Computed values

DFT (r2SCAN) gives Ba2Ca2Mg3 [Cmmm] a volumetric mass density of 2.57 g/cm^3. In the lab, LaNaO7P2 (Pnma) shows a density of 3.81 g/cm³ (single crystal, calculated from X-ray cell, X-ray diffraction). DFT (r2SCAN) gives LaNaO7P2 [Pnma] a volumetric mass density of 3.80 g/cm^3. Experimentally, Cu2O (cubic, Pn-3m) has a density of 6 g/cm³. DFT (r2SCAN) predicts that Cu2O [P21/m] has a volumetric mass density of 6.35 g/cm^3. DFT (r2SCAN) gives Cr3InS5 [C2/m] a volumetric mass density of 4.16 g/cm^3. DFT (r2SCAN) gives NiRhSnTi [F-43m] a volumetric mass density of 9.12 g/cm^3. Experiment gives V2Zr (Fd-3m) a density of 6.4 g/cm³. DFT (r2SCAN) gives C15 V2Zr [Fd-3m] a volumetric mass density of 6.28 g/cm^3. r2SCAN+rVV10 gives BiGaTe3 [P21/m] (remark: elastically unstable) a volumetric mass density of 6.01 g/cm^3. r2SCAN+rVV10 gives Cl2Mg3O6Te2 [C2/m] (remark: elastically unstable) a volumetric mass density of 3.71 g/cm^3. DFT (r2SCAN) gives Ca2Ge4Pt3Zn [P-4m2] a volumetric mass density of 9.02 g/cm^3. DFT (r2SCAN) predicts that Ge4La2PtZn3 [P-4m2] has a volumetric mass density of 8.14 g/cm^3. DFT (r2SCAN) gives InMo4Se8 [F-43m] a volumetric mass density of 6.69 g/cm^3. r2SCAN+U gives CuMgNiF6 [P42nm] a volumetric mass density of 4.36 g/cm^3. DFT (r2SCAN) gives Ca2GeNi4Sb3 [P-4m2] a volumetric mass density of 6.68 g/cm^3. DFT (r2SCAN) gives AsO4Rh [Cmmm] a volumetric mass density of 6.75 g/cm^3. DFT (r2SCAN) predicts that BaBi2O6 [Fddd] (remark: elastically unstable) has a volumetric mass density of 6.92 g/cm^3. r2SCAN+U predicts that HfMnO6Sr2 [C2/m] has a volumetric mass density of 6.83 g/cm^3. DFT (r2SCAN) gives Au4Ge3SbSr2 [P-4m2] a volumetric mass density of 9.57 g/cm^3. DFT (r2SCAN) gives MgIn2Sn3 [Cmmm] a volumetric mass density of 6.36 g/cm^3. DFT (r2SCAN) predicts that Sr2Ag4Al3 [Fmmm] (remark: elastically unstable) has a volumetric mass density of 5.89 g/cm^3. DFT (r2SCAN) predicts that O8Ta2Te [C2/m] has a volumetric mass density of 6.38 g/cm^3. r2SCAN+rVV10 predicts that C8H6CdCl2N4 [Cmcm] has a volumetric mass density of 2.26 g/cm^3. r2SCAN+U+rVV10 predicts that NH4Co(HCO2)Cl2 [C2/c] has a volumetric mass density of 2.31 g/cm^3. r2SCAN+rVV10 gives C8H4N2 [Pmn2_1] a volumetric mass density of 1.34 g/cm^3. DFT (r2SCAN) predicts that CoLa3Sr [Cmmm] has a volumetric mass density of 5.09 g/cm^3.